monoclinic AuAsSe in Cm, #8
functional: HSE06+D3(BJ)
lowest optical phonon frequency at Γ (imaginary shown as negative): 68.51 cm-1

Ba2CN2BrI in Cm, at 1.5 GPa
functional: SOGGA
lowest optical phonon frequency at Γ (imaginary shown as negative): 58.57 cm-1
average high-frequency dielectric constant: 3.878
zero-frequency electronic refractive index (directional average): 1.969

rhombohedral Sc2GaP in R-3m, #166
functional: DFT-PBEsol
lowest optical phonon frequency at Γ (imaginary shown as negative): 140.5 cm-1
phonon-limited in-plane resistivity ρab at room temperature: 32.03 μΩ cm
phonon-limited electrical resistivity ρc at room temperature: 37.01 μΩ cm
electron-phonon coupling parameter: 0.481
mean free path of electrons at room temperature: 5.586 nm

orthorhombic Sc3InN4 in Pmmm, #47, +2.4% (010) biaxial strain, out-of-plane dimension fixed
functional: PET-OMat-S+D3(BJ) (machine-learned potential)
lowest optical phonon frequency at Γ (imaginary shown as negative): 113.0 cm-1